First-principles data

Within HSE06, a vanadium-for-Si substitution in 4H-silicon carbide (4H, Q = -1, total spin 1, on Si_k, approximately C_3v site symmetry) is found to have a N↑ − N↓ summed over all C atoms of 0.01 electrons, a N↑ − N↓ summed over all Si atoms of 0.11 electrons and a N↑ − N↓ summed over all V atoms of 1.88 electrons.